DFT results

compound & system & method & remark & result \\
\hline
amorphous Al2O3 with 7.2 F/nm² & ligand transfer F* + GaCl3 → Cl* + GaFCl2, which hands Cl to a top Al atom (originally bonded to 2 O and 2 F), 1.11 nm² surface cell & transition-state theory on rev-vdW-DF2//r2SCAN+rVV10 & r2SCAN+rVV10 missed its lab check on barriers; a higher saddle may lie on the way; a lower path may exist; one patch of a glass that a learned potential made; the products lie above the transition state; the surface is metastable, as it has a lower form & log10 of the rate of passing over the activation barrier in s⁻¹ per available site, gas reactant at 1 Torr, 250 °C 1.7; log10 of the rate of passing over the activation barrier in s⁻¹ per available site, gas reactant at 1 Torr, 350 °C 1.5; log10 of the first-order rate constant in s⁻¹ for reaction of the adsorbed reactant at 150 °C 0.8; log10 of the first-order rate constant in s⁻¹ for reaction of the adsorbed reactant at 250 °C 3.0; log10 of the first-order rate constant in s⁻¹ for reaction of the adsorbed reactant at 350 °C 4.6 \\
oxygen interstitial near the heterointerface of an amorphous ZrO2 film on amorphous SiO2 & d = 0.4 Å into a-ZrO2 (interface 1), coordination 1 O + 1 Zr for charge +2 and 1 Si + 1 Zr for charge -2 & TASK & one site in one model; includes a wider rearrangement of the stack; not converged with the cell's size; the same calculation in HSE06 missed its lab check & effective electron correlation energy, U_eff, of the defect in charge state +1 1.25 eV; effective electron correlation energy, U_eff, of the defect in charge state 0 -0.07 eV; effective electron correlation energy, U_eff, of the defect in charge state -1 -0.32 eV \\
surface-bound CH3C(CH2)NH2 on aluminum-terminated NiAl(100) & - & rev-vdW-DF2 & - & adsorption-induced change in zero-point energy 0.03 eV; q_Bader(ads) -1.49 e; adsorption-induced work function change at a coverage of one adsorbate per 1.0 nm² -0.52 eV; highest harmonic wavenumber of the adsorbate 3320 cm-1 \\
the reaction SiH2Cl2* → SiHCl2* + H* on Ni/Si-terminated NiSi(111) precovered with 8.6 CO per nm² & 1.16 nm² cell & harmonic transition-state theory on r2SCAN+rVV10//rev-vdW-DF2 & the same calculation in rev-vdW-DF2 missed its lab check on clean surfaces' barriers; the layer rearranges into a higher form than its reference, and a lower one may exist; the surface itself rearranges; the barrier may be too high, as the path starts above the reactants' lowest state & common logarithm of the rate constant of the back reaction in s⁻¹ per site, at 300 °C and unit coverages 0.1 \\
amorphous oxide with a metal composition of In:Ga:Zn = 1:1:4 & In atom (neighbours O at 2.15, 2.19, 2.19, 2.24 and 2.38 Å; H at 1.85 Å; nearest metal Ga at 3.10 Å; 1.85 Å from the defect) at an O vacancy holding one H (charge -1; as H on metal; the missing O was bonded to 1 In and 2 Zn; nearest metals Zn at 1.6 Å, Zn at 1.8 Å, In at 1.8 Å, Zn at 2.8 Å and In at 2.9 Å) & HSE06 on r2SCAN geometries & such values missed their lab check, which had only other elements; a learned potential made the glass; metals trap two of the electrons, and in HSE06 such forms are almost never as stable as charge +1; the sign means little, as η is near 1 & ¹¹⁵In quadrupolar coupling constant C_Q 262 MHz; quadrupole asymmetry parameter η 0.94 \\
amorphous ternary oxide containing gallium and zinc in a mole ratio of 5 to 1 & Ga atom (neighbours O at 1.88, 1.93, 2.04 and 2.19 Å; H at 1.71 Å; nearest metal Ga at 2.67 Å; 1.71 Å from the defect) at an O vacancy holding one H (charge 0; as H on metal; the missing O was bonded to 2 Ga and 1 Zn; nearest metals Ga at 1.8 Å, Zn at 2.0 Å, Ga at 2.2 Å, Ga at 2.6 Å and Ga at 2.8 Å) & HSE06 on r2SCAN geometries & not checked against measurements; a learned potential made the glass; it may ionize in a larger cell; this method's Ga and In couplings were 30 to 70% too small in two measured radicals; the isotropic part lacks core polarization; this form is never the stable one in HSE06 & ⁶⁹Ga isotropic HFC constant 427 MHz; principal hyperfine parameter A_ii(⁶⁹Ga), smallest by absolute value 403 MHz; gallium-69 principal hyperfine parameter A of intermediate magnitude 404 MHz; ⁶⁹Ga hyperfine principal value (largest in magnitude) 474 MHz \\
zircon-type HfSiO4 & V_O-mediated C_O diffusion, path: the lowest for long-range travel along one line, charge -2 & DFT-r2SCAN & not checked against measurements & diffusion energy barrier 3.79 eV \\
Si0.5Ge0.5(100) with each dimer's Si capped by OH and its Ge by H, in an anti-aligned (alternating-side) pattern along the row & recoil ejection of GeH from the surface, outward normal kick, whole GeH moiety, anchored by 2 Ge-Ge and 1 Ge-Si back-bonds, Ge 2.09 Å below the highest atom, 1.22 nm² cell, 0 K & DFT-r2SCAN & Bader's method divides the host's own bonds unreliably & Bader charge on the kicked Ge atom before the kick 0.19 e; average Bader charge on the bonded Ge neighbours prior to recoil -0.21 e; average Bader charge on the bonded Si neighbours prior to recoil 1.05 e \\